tetragonal Li2InGaS4 (I-4) by PBEsol => CBM effective mass 0.31 mₑ
rhombohedral ordered Sn0.25Si0.75 (R-3m), -1.5% biaxial strain in the (0001) plane by r2SCAN => energy relative to the unstrained structure 6.010 meV/atom, ⟨σ∥⟩ (tension positive) -2.806 GPa
TiVTa2C4 (P2/m) by PBEsol => ΘD (elastic) 707.4 K
tetragonal BaPb2MgO (P4/mmm) by r2SCAN => lowest optical phonon frequency at Γ (imaginary shown as negative) -153.3 1/cm
tetragonal LaHg3Al (I4mm), +0.5% biaxial strain in the (001) plane by HSE06 => volume 24.3 A^3/atom
Mo4CoSi (I422) by HSE06 => mean density of states in a window of roughly ±0.2 eV centred on EF 0.708 states/eV per atom
tetragonal AlGe2Sb (I-42d) by SevenNet-l3i5 (machine-learned potential) => stiffness matrix element C44 15.97 GPa, polycrystalline Poisson's ratio ν (Hill average) 0.386, Vickers hardness predicted by an empirical model 2.251 GPa, longitudinal wave speed cL in a polycrystal 4.210 km s⁻¹, polycrystalline shear wave velocity 1.817 km s⁻¹, ΘD (elastic) 203.6 K
WPtAgAl (F-43m) by HSE06 => bulk modulus K 199 GPa